First-principles data

## CH3CH2OH* dissociation to CH3CH2O* and H* on the Rh(111) surface at a Cp precoverage of 1.9 nm⁻², lateral cell area: 1.57 nm²
harmonic transition-state theory on optB88-vdW//rev-vdW-DF2 results
remark: the same calculation in rev-vdW-DF2 missed its lab check on clean surfaces' barriers; any barrier to entering the layer is left out
log10 of the probability of reaction per impinging gas molecule at 300 °C, provided the layer does not block it: -2.2

## Ir(acac)3* ⟶ Ir(acac)2* + acac* over Ir(111) at a precoverage of 3.7 CH3 nm⁻², 1.61 nm² cell, acac: acetylacetonate
harmonic transition-state theory on r2SCAN+rVV10//rev-vdW-DF2 results
remark: the same calculation in rev-vdW-DF2 missed its lab check on clean surfaces' barriers; any barrier to entering the layer is left out; DFT didn't follow the whole path; may be too fast, as any rise to the separated fragments isn't counted
log10 of the probability of reaction per impinging gas molecule at 300 °C, provided the layer does not block it: -1.9

## decomposition of surface-bound CH3OH to surface-bound CH3O and H on Mo(110) with 2.9 coadsorbed (CH3)3CN per nm², lateral cell area: 1.75 nm²
harmonic transition-state theory on r2SCAN+rVV10//rev-vdW-DF2 results
remark: the same calculation in rev-vdW-DF2 missed its lab check on clean surfaces' barriers; any barrier to entering the layer is left out
log10 of the probability of reaction per impinging gas molecule at 300 °C, provided the layer does not block it: -0.3

## the reaction CH3CH2I* → CH3CHI* + H* on Ru(0001) precovered with 5.9 CH3 per nm², 1.02 nm² cell
harmonic transition-state theory on r2SCAN+rVV10//rev-vdW-DF2 results
remark: the same calculation in rev-vdW-DF2 missed its lab check on clean surfaces' barriers; the barrier may be too high, as the path starts above the reactants' lowest state; any barrier to entering the layer is left out
log10 of the probability of reaction per impinging gas molecule at 300 °C, provided the layer does not block it: -3.0

## cleavage of SiH2I2* into SiHI2* and H* on the (111) face of Ni/Si-terminated NiSi predosed with 1.3 iPr-amd per square nanometre, 1.54 nm² cell, iPr-amd: N,N'-diisopropylacetamidinate
harmonic transition-state theory on RPBE//rev-vdW-DF2 results
remark: any barrier to entering the layer is left out
log10 of the probability of reaction per impinging gas molecule at 300 °C, provided the layer does not block it: -16.8

## reaction Al(CH3)2Cl* → Al(CH3)Cl* + CH3* on Al/Ni-terminated NiAl(110) precovered with 3.0 Me-amd per nm², 1.64 nm² cell, Me-amd: N,N'-dimethylacetamidinate
harmonic transition-state theory on optB88-vdW//rev-vdW-DF2 results
remark: the same calculation in rev-vdW-DF2 missed its lab check on clean surfaces' barriers; any barrier to entering the layer is left out; may be too fast, as any rise to the separated fragments isn't counted
log10 of the probability of reaction per impinging gas molecule at 300 °C, provided the layer does not block it: -9.3